Calculated properties

Crystal & Space group & Functional & Remark & Total magnetic moment per atom [Bohr magnetons per atom] \\
\hline
AsCaGaO$_{4}$Sr$_{2}$Zn & P2$_{1}$/m, #11 & r²SCAN & - & 0.00 \\
Co$_{4}$NiPt$_{4}$ & C2/m, #12 & r²SCAN & - & 1.13 \\
In3TaTe4 & Pnma & r²SCAN+rVV10 & - & 0.00 \\
InS & R3m, #160 & r²SCAN+rVV10 & - & 0.00 \\
Ca$_{6}$IrSr & C2/c, #15 & r²SCAN & - & 0.00 \\
Mg2NiO3 & C2/m & r²SCAN+U & - & 0.00 \\
AsCsGePd$_{2}$ & P2$_{1}$/m, #11 & r²SCAN & - & 0.00 \\
O$_{4}$SiV$_{2}$ & Fd-3m, #227 & r²SCAN+U & - & 0.00 \\
Ti4C3Te & P63/mmc & r²SCAN & - & 0.00 \\
wurtzite-stannite CdCu$_{2}$GeS$_{4}$ & Pmn2$_{1}$, #31 & r²SCAN & - & 0.00 \\
C$_{5}$Hf$_{4}$Sc & I4/m, #87 & r²SCAN & - & 0.00 \\
GeMg$_{3}$Te & Pmm2, #25 & r²SCAN+rVV10 & - & 0.00 \\
AsK$_{7}$STe & P6$_{3}$mc, #186 & r²SCAN+rVV10 & - & 0.00 \\
Ti3V5Co8Cu3Si8 & Pmm2 & r²SCAN & - & 0.00 \\
La2InAsN2 & P63mc & HSE & - & 0.00 \\
Pb2HfO6 & Pbcn & HSE & - & 0.00 \\
Bi$_{2}$KNaO$_{8}$Ti$_{2}$ & P2$_{1}$, #4 & r²SCAN+rVV10 & - & 0.00 \\
AlAu & P2$_{1}$3, #198 & r²SCAN & - & 0.00 \\
Ca6Mg19Al4 & F-43m & r²SCAN & - & 0.00 \\
GeTe$_{5}$Zn$_{4}$ & I-4, #82 & r²SCAN+rVV10 & - & 0.00 \\
Na3Sr2GaAs2Te2 & Ibam & r²SCAN+rVV10 & - & 0.00 \\
InS$_{6}$Ta$_{3}$ & R32, #155 & r²SCAN+rVV10 & - & 0.00 \\
RaGa4O7 & P63/m & r²SCAN & - & 0.00 \\
Cs$_{4}$S$_{21}$Sc$_{14}$ & C2/m, #12 & r²SCAN+rVV10 & - & 0.00 \\
CsNaNb$_{16}$O$_{32}$Sr$_{6}$ & Pm, #6 & r²SCANh & - & 0.00 \\
ZnInGaP4H4 & Pc & HSE & - & 0.00 \\
Ga$_{5}$LaPb & P4/nmm, #129 & GGA-PBEsol & - & 0.00 \\
LiBa4NiW2O12 & C2/m & r²SCAN+U & the magnetic order is undecided & 0.00 \\
Ga$_{2}$S$_{5}$Sn$_{2}$ & Pna2$_{1}$, #33 & r²SCAN & - & 0.00 \\
Li$_{24}$MgP$_{4}$Zn$_{7}$ & P3m1, #156 & r²SCAN & - & 0.00 \\
Ni2Pt & C2/m & r²SCAN & - & 0.65 \\
BiO$_{36}$Ta$_{11}$Y$_{4}$ & P-1, #2 & r²SCANh & - & 0.00 \\